{"formula": "monoclinic sodium manganese dioxide", "sg": "P2/c", "case": "uniaxial strain ε = +1.5% along [001]", "xc": "AM05", "calculated band gap [eV]": 1.25}
{"formula": "monoclinic C6H10O6", "sg": "C2", "case": "6 GPa", "xc": "r²SCAN+D4", "volume [Å³ per atom]": 7.2}
{"formula": "Pt5Si", "sg": "P-62m", "xc": "vdW-DF-C09", "density of states within about 0.2 eV of the Fermi level [states/eV per atom]": 0.889}
{"formula": "orthorhombic C6H18AlCl3N2", "sg": "Pnma", "case": "uniaxial strain ε = +2% along [100]", "xc": "r²SCAN+D4", "calculated smallest direct gap [eV]": 6.645}
{"formula": "BaAgTeF", "sg": "P4/nmm", "xc": "SevenNet-l3i5 (machine-learned potential)", "volume [Å³ per atom]": 25.8}
{"formula": "rhombohedral Pb2BiNbO6", "sg": "R3", "xc": "HSE06", "mean electron mass [electron masses]": 0.76}
{"formula": "trigonal Hf4TiSSe9", "sg": "P3m1", "xc": "GGA-PBEsol", "remark": "doubtful: it includes the strain energy of another functional's geometry", "energy of formation [eV per atom]": -1.31}
{"formula": "orthorhombic PtCo3Al", "sg": "Imm2", "xc": "GGA-PBEsol", "energy of formation [eV per atom]": -0.27}
{"formula": "WMoCo", "sg": "Imm2", "xc": "GGA-PBEsol", "volume [Å³ per atom]": 13.9}
{"formula": "Ti8NiCu3", "sg": "P4/mmm", "xc": "GGA-PBEsol", "density of states within about 0.4 eV of the Fermi level [states/eV per atom]": 0.757}
{"formula": "orthorhombic In4AlN2Sb3", "sg": "Imm2", "xc": "r²SCAN", "volume [Å³ per atom]": 24.6}
{"formula": "orthorhombic MgTa2S4", "sg": "Imm2", "xc": "SevenNet-0 (machine-learned potential)", "remark": "without LO-TO splitting", "top optical phonon [cm⁻¹]": 385}